DFT results

Crystal; Space group; Case; Method; Remark; Result
(101) Pd5Ni surface; P4/mmm; 5.3 Å thick; HISS; -; theoretical energy band gap 0.00 eV
Ca3GaO; Pm-3m; Hg(Ga) center, 1 out of 7; PET-OMAD-S (machine-learned potential); -; energy of substitution -0.10 eV
TiWAlC; P-6m2; neutral W(Ti) center, 32-atom host supercell, chemical potentials taken from the elemental phases; PBEsol; -; defect formation enthalpy ΔH_f 1.39 eV
Be4CdZn3Te8; P3m1; neutral v(Be) center (site 1 of 4), 48-atom host supercell; PBEsol; doubtful; "net magnetic moment of the simulation cell (spin only) 0.360 μ_B; maximum spin magnetic moment on a single atom 0.035 μ_B"
(10-10) Au3CuIn2Sn6 surface; P-3m1; 11.4 Å thick; HSE06; -; theoretical energy band gap 0.00 eV
K2CdGeSe4; I-4; -; PBEsol; -; E_form -0.76 eV per atom
(010) InAlTe3 surface; P2_1/c; 16.2 Å thick; HSE12+SOC; doubtful: the cells may differ in a second way, such as a distortion that only some of them made, so their differences needn't come from the stated change; electron affinity χ 4.31 eV
Sc2RuNi; P4/mmm; -; PET-OMat-S (machine-learned potential); -; "second-order elastic constant C44 43.53 GPa; Poisson's ratio (Voigt–Reuss–Hill average) 0.308; speed of sound (longitudinal, polycrystalline) 5.413 km/s; speed of sound (shear waves, polycrystal) 2.849 km/s; Debye temperature Θ_D from the average sound velocity 374.7 K"
BaSrCuSi2O7; P2_1; -; r2SCAN0; -; net spin moment 0.08 μ_B/atom
BaGeAs2; I-42d; -; HSE06; -; theoretical energy band gap 0.62 eV
RbTl3I4; Cmmm; neutral H interstitial, 32-atom cell; DSH; -; "theoretical energy of the lowest unoccupied state relative to the highest occupied state 2.038 eV; net magnetic moment of the simulation cell (spin only) 1 μ_B; maximum spin magnetic moment on a single atom 0.567 μ_B"
RbZnI3; C2/m; -; PBEsol; -; K_0 9 GPa
Fe7Ni2; -; (0001) thin film, approximately 7 Å thick, {111} in cubic notation; HSE06; -; theoretical energy band gap 0.00 eV
MgCd2Zn3S6; Cm; neutral v(Zn) center (site 1 of 3), 36-atom host supercell; PBEsol; doubtful: the moment doesn't fit the electron count, so bands are partly filled on this k-mesh; "net magnetic moment of the simulation cell (spin only) 1 μ_B; maximum spin magnetic moment on a single atom 0.131 μ_B"
Sc5CoGa4; P4/mmm; -; PBEsol; -; net spin moment 0.06 μ_B/atom
Al2SiS; I-42d; Ni(Al) center, 1 out of 32; r2SCAN0; -; "theoretical largest energy gap near the Fermi level 2.362 eV; theoretical energy of the lowest unoccupied state relative to the highest occupied state 2.362 eV; net magnetic moment of the simulation cell (spin only) 1 μ_B; maximum spin magnetic moment on a single atom 0.981 μ_B"
Ti3Ru4Zn; R-3m; -; HSE06; doubtful: it includes the strain energy of another functional's geometry; E_form -0.78 eV per atom
PbMgAsO4F; C2/c; -; SevenNet-l3i5 (machine-learned potential); -; V/N 13.9 A^3/atom
Ca2Pt2Cd; Immm; -; BEEF-vdW; doubtful: it includes the strain energy of another functional's geometry; E_form -0.80 eV per atom
Zn2Mg2S3Se; Pmm2; -; r2SCAN; -; K_0 65 GPa
Hf7TaC6N2; Cm; neutral Ta(Hf) center (site 6 of 7), 48-atom host supercell; GAM; -; electronic density of states near the Fermi level (within about 0.4 eV) 0.222 states/eV per atom
Ba2Sn3O8; C2/m; -; HSE06; -; V/N 16.1 A^3/atom
ordered Sn1.5Si5.5C; P3m1; Ge(Sn) center (site 1 of 3), 1 out of 9; r2SCAN; -; "a 3.795 Å; unit-cell parameter c 25.32 Å; average distance from the impurity site to the 4 nearest atoms 2.343 Å; relative variation of the volume per atom -1.105 %"
wurtzite GaN; -; Re(Ga) center, 2.78% Re-doped; r2SCAN; doubtful; "net magnetic moment of the simulation cell (spin only) 0.111 μ_B; maximum spin magnetic moment on a single atom 0.059 μ_B"